Simulation summary

According to RPBE ΔSCF on r2SCAN+rVV10 geometries, an N atom (bonded to 3 C, and to Mo of the surface) of intact adsorbed NEt3 on pristine Mo(110) (coverage 0.89 per nm²) (remark: its lab check passed, but had no case like this) has a BE(N 1s) relative to the Fermi edge with single-line experimental calibration of 400.12 eV.
At the r2SCAN ΔSCF on r2SCAN+rVV10 geometries level, a surface N atom (bonded to H and 2 Si; 1.3 Å below the surface's top heavy atom; one of 9 alike) of β-Si3N4(0001) with 6.0 F and 6.0 NH per nm² (remark: its lab check passed, but had no case like this) shows an E_B(N 1s) (E_vac = 0, calibrated to one experimental line) of 403.27 eV, a N 1s core-level shift with respect to the substrate line of 0.56 eV, an initial-state term of ΔE_B(N 1s) relative to the substrate line of 0.10 eV and a ΔBE_final(N 1s) vs. substrate peak of 0.46 eV.
At the PBEsol ΔSCF on r2SCAN+rVV10 geometries level, an N atom (in C10H28N5Ta; bonded to H, 2 C and Ta) of reacted Ta(NMe2)5 (split into C10H28N5Ta (on Ir and O) and 2 × H (on Ir)) on p(2×2)-O/Ir(111) (0.25 ML, fcc hollow) (coverage 0.98 per nm²) (remark: its lab check passed, but had no case like this; other products may be lower) shows a BE(N 1s) relative to the Fermi edge with single-line experimental calibration of 399.46 eV.
At the r2SCAN ΔSCF on r2SCAN+rVV10 geometries level, an N atom (in C8H24N4Ta; bonded to 2 C and Ta; N-C 1.44 Å, N-Ta 2.06 Å) of reacted Ta(NMe2)5 (split into C8H24N4Ta (on Rh) and C2H6N (on Rh)) on pristine Rh(111) (coverage 1.01 per nm²) (remark: its lab check passed, but had no case like this; other products may be lower; the hole is probably overscreened in this small cell; a charge-transfer final state, so the main line may lie higher) shows a BE(N 1s) relative to the Fermi edge with single-line experimental calibration of 397.92 eV.
According to RPBE ΔSCF on r2SCAN+rVV10 geometries, an N atom (in NH2; bonded to 2 H, and to 2 Ru of the surface) of reacted NH (turned into NH2 (with H from the slab, on Ru)) on Ru(0001), with a full layer of H in fcc hollows (coverage 0.99 per nm²) (remark: other products may be lower) has a BE(N 1s) relative to the Fermi edge with single-line experimental calibration of 398.18 eV.
At the PBEsol ΔSCF on r2SCAN geometries level, an N atom (bonded to 5 Ti at 2.08 to 2.19 Å; 2.9 Å from the defect's centre; in the electrode's outer plane) at F on N's site (in the electrode's outer plane) in a stack of TiN(001)/m-HfO2(010)/TiN(001) stack with 3.7 extra O atoms per nm² (remark: atoms' shifts narrowly missed their lab check; one small model of the interface) shows a N 1s XPS peak position in binding energy (E_F = 0, calibrated to one measured peak) of 396.65 eV, a shift in the nitrogen 1s binding energy from its average in the interior of the electrode in the structure without the defect of -0.72 eV, a ΔE_init(N 1s) relative to the mean binding energy inside the electrode of the defect-free cell of -0.64 eV and a final-state (FS) part of the nitrogen 1s photoemission shift from the average line inside the electrode before the defect is introduced of -0.08 eV.
At the r2SCAN ΔSCF on r2SCAN+rVV10 geometries level, an N atom (in C4H13N2Si; bonded to 2 C and Si; accepting an H bond from O; one of 2 alike) of the adsorbed product of the step O-H* + SiH(NMe2)3 → O-SiH(NMe2)2* + HNMe2 on hydroxylated α-Al2O3(0001), with 15.3 bridging OH per nm² (coverage 0.73 per nm²) (remark: its lab check passed, but had no case like this; the product may have lower forms) shows a N 1s core-electron binding energy (CEBE) from the adsorbate-free substrate's vacuum level on a scale anchored to one measured line of 403.08 eV.
According to r2SCAN ΔSCF on r2SCAN+rVV10 geometries, an N atom (in C6H19N3Sb; bonded to 2 C and Sb; accepting an H bond from O) of reacted Sb(NMe2)3 (turned into C6H19N3Sb (with H from the slab, on O)) on α-cristobalite SiO2(101) surface with 4.9 single silanol groups per nm² (coverage 0.61 per nm²) (remark: its lab check passed, but had no case like this; other products may be lower; less sure, as electrons probably drifted into a level that the hole pulls down) has a N 1s core-electron binding energy (CEBE) from the adsorbate-free substrate's vacuum level on a scale anchored to one measured line of 404.09 eV.
At the PBEsol ΔSCF on r2SCAN+rVV10 geometries level, an N atom (bonded to 2 C and Hf, and to Hf of the surface; one of 2 alike) of intact adsorbed Hf(NMe2)4 on clean (-111)-oriented monoclinic HfO2 surface (coverage 0.76 per nm²) (remark: its lab check passed, but had no case like this) shows a N 1s core-electron binding energy (CEBE) from the adsorbate-free substrate's vacuum level on a scale anchored to one measured line of 403.01 eV.
According to PBEsol ΔSCF on r2SCAN+rVV10 geometries, an N atom (in C6H18HfN3; bonded to 2 C and Hf; N-C 1.45 Å, N-Hf 2.04 Å) of the adsorbed product of the step Hf(NMe2)4 → Hf(NMe2)3* + NMe2* on bare rutile TiO2(110) (coverage 0.87 per nm²) (remark: its lab check passed, but had no case like this; the product may have lower forms) has a N 1s core-electron binding energy (CEBE) from the adsorbate-free substrate's vacuum level on a scale anchored to one measured line of 403.55 eV.
According to r2SCAN ΔSCF on r2SCAN+rVV10 geometries, an N atom (in C8H25N4Sn; bonded to H, 2 C and Sn; donating an H bond to O) of reacted Sn(NMe2)4 (turned into C8H25N4Sn (with H from the slab, on Ga and O)) on amorphous InGaZnO4 surface at a coverage of 6.9 OH per nm² (coverage 0.86 per nm²) (remark: its lab check passed, but had no case like this; one small patch, and a learned potential made the glass; the surface is metastable, as it has a lower form; other products may be lower) has a N 1s core-electron binding energy (CEBE) from the adsorbate-free substrate's vacuum level on a scale anchored to one measured line of 404.73 eV.
At the LAK ΔSCF on r2SCAN geometries level, an N atom (bonded to 6 Ti at 1.91 to 2.47 Å; 2.2 Å from the defect's centre; 1.8 Å into the electrode from the electrode's outer plane against the amorphous HfO2) at interstitial O (3.2 Å into the electrode from the electrode's outer plane against the amorphous HfO2) in a stack of amorphous HfO2 and amorphous SiO2 between TiN(001) electrodes with 1.7 more O per nm² (remark: atoms' shifts narrowly missed their lab check; one small model of the interface) shows a N 1s XPS peak position in binding energy (E_F = 0, calibrated to one measured peak) of 396.57 eV and a shift in the nitrogen 1s binding energy from its average in the interior of the electrode in the structure without the defect of -0.55 eV.
According to PBEsol ΔSCF on r2SCAN+rVV10 geometries, an N atom (bonded to C and Ta) of gaseous (tert-butylimido)tris(diethylamido)tantalum (Ta(NtBu)(NEt2)3) (isolated molecule) (remark: its lab check passed, but lacked some of these elements) has an E_B(N 1s) (E_vac = 0, calibrated to one experimental line) of 401.79 eV and an E_B(N 1s) − E_B(N 1s of N bonded to 3 H in gas-phase NH3) of -3.73 eV.
At the PBEsol ΔSCF on r2SCAN+rVV10 geometries level, an N atom (in C6H6N; bonded to H and C, and to Ga of the surface) of the adsorbed product of the step OH* + aniline → NHPh* + H2O on hydroxylated β-Ga2O3(010) surface with 5.8 terminal and 5.8 bridging OH groups per nm² (coverage 0.73 per nm²) (remark: its lab check passed, but had no case like this; the product may have lower forms) shows a N 1s core-electron binding energy (CEBE) from the adsorbate-free substrate's vacuum level on a scale anchored to one measured line of 402.44 eV.
According to r2SCAN ΔSCF on r2SCAN+rVV10 geometries, an N atom (in C6H19N3Sn; bonded to 2 C and Sn; one of 2 alike) of reacted Sn(NMe2)4 (split into C6H19N3Sn (with H from the slab, on Si) and C2H6N (on Si)) on Si(100)-(2×1), with one OH and one H on each dimer, and every OH on the same side of the row (coverage 0.85 per nm²) (remark: its lab check passed, but had no case like this; other products may be lower) has a N 1s core-electron binding energy (CEBE) from the adsorbate-free substrate's vacuum level on a scale anchored to one measured line of 402.74 eV.
At the r2SCAN ΔSCF on r2SCAN+rVV10 geometries level, an N atom (in FN; bonded to F, and to 3 Cu of the surface) of reacted NF3 (split into FN (on Cu) and 2 × F (on Cu)) on pristine Cu(111) (coverage 1.14 per nm²) (remark: its lab check passed, but had no case like this; other products may be lower) shows a BE(N 1s) relative to the Fermi edge with single-line experimental calibration of 397.90 eV.
According to RPBE ΔSCF on r2SCAN+rVV10 geometries, a surface N atom (bonded to 5 Ti, and to Si of the adsorbate; level with the adsorbate-free surface's top heavy atom) beside intact adsorbed Si2H6 on bare, unpassivated (100) TiN (coverage 0.86 per nm²) (remark: its lab check passed, but had no case like this) has a BE(N 1s) relative to the Fermi edge with single-line experimental calibration of 397.45 eV and a N 1s core-level shift with respect to the substrate line of 0.23 eV.
At the PBEsol ΔSCF on r2SCAN+rVV10 geometries level, an N atom (bonded to 3 Si) of intact adsorbed trisilylamine on bare C54-TiSi2(001) (coverage 0.64 per nm²) (remark: its lab check passed, but had no case like this; the thin slab distorts; the surface is metastable, as it has a lower form; at best metastable, as a reacted form is lower; a bond of the surface opens) shows a BE(N 1s) relative to the Fermi edge with single-line experimental calibration of 398.03 eV.
According to RPBE ΔSCF on r2SCAN+rVV10 geometries, an N atom (bonded to H and 2 C, and to Si of the surface) of intact adsorbed HNEt2 on bare CoSi2(111), ending in a Si-Co-Si trilayer (coverage 0.91 per nm²) (remark: its lab check passed, but had no case like this) has a BE(N 1s) relative to the Fermi edge with single-line experimental calibration of 400.50 eV.
According to RPBE ΔSCF on r2SCAN+rVV10 geometries, an N atom (bonded to 2 C) of gaseous N,N'-diisopropylformamidine (HiPr-fmd) (isolated molecule) has an E_B(N 1s) (E_vac = 0, calibrated to one experimental line) of 402.97 eV and an E_B(N 1s) − E_B(N 1s of N bonded to 3 H in gas-phase NH3) of -2.55 eV.
According to PBEsol ΔSCF on r2SCAN+rVV10 geometries, an N atom (bonded to C and Ta) of gaseous (tert-butylimido)tris(ethylmethylamido)tantalum (Ta(NtBu)(NEtMe)3) (isolated molecule) (remark: its lab check passed, but lacked some of these elements) has an E_B(N 1s) (E_vac = 0, calibrated to one experimental line) of 401.77 eV and an E_B(N 1s) − E_B(N 1s of N bonded to 3 H in gas-phase NH3) of -3.75 eV.
According to r2SCAN ΔSCF on r2SCAN+rVV10 geometries, a surface N atom (bonded to 2 Al, and to S of the adsorbate; 0.4 Å above the adsorbate-free surface's top heavy atom) beside reacted SF6 (split into F3S (on N) and 3 × F (on Al)) on bare AlN(10-10) (coverage 1.08 per nm²) (remark: its lab check passed, but had no case like this; other products may be lower; less sure, as electrons probably drifted into a level that the hole pulls down) has a N 1s core-electron binding energy (CEBE) from the adsorbate-free substrate's vacuum level on a scale anchored to one measured line of 405.25 eV, a N 1s core-level shift with respect to the substrate line of 4.14 eV and a ΔBE_final(N 1s) vs. substrate peak of 0.51 eV.
At the RPBE ΔSCF on r2SCAN+rVV10 geometries level, an N atom (bonded to 2 C and Si) of intact adsorbed SiH2(NMe2)2 on bare, unpassivated (110) NiAl (coverage 1.08 per nm²) (remark: its lab check passed, but had no case like this; the hole is probably overscreened in this small cell) shows a BE(N 1s) relative to the Fermi edge with single-line experimental calibration of 398.88 eV.